DFT results

monoclinic Zn3Mo2O9(101)/rhombohedral Al2O3(01-12) junction | r2SCAN+rVV10 with HSE06 band edges | valence band offset (Zn3Mo2O9 relative to Al2O3) 0.431 eV | conduction band offset (Zn3Mo2O9 relative to Al2O3) -3.36 eV
hexagonal KSnAs(10-10)/cubic GaSb(110) junction | r2SCAN+rVV10 with HSE06 band edges | valence band offset (KSnAs relative to GaSb) -0.153 eV | conduction band offset (KSnAs relative to GaSb) 0.0933 eV
rhombohedral RbLaO2(10-14)/tetragonal CuInS2(110) junction | r2SCAN+rVV10 with HSE06 band edges | valence band offset (RbLaO2 relative to CuInS2) -0.530 eV | conduction band offset (RbLaO2 relative to CuInS2) 3.03 eV
tetragonal AlInP2(100) [zincblende (110)]/cubic SrZrO3(110) junction | r2SCAN+rVV10 with HSE06 band edges | valence band offset (AlInP2 relative to SrZrO3) 2.97 eV | conduction band offset (AlInP2 relative to SrZrO3) 0.304 eV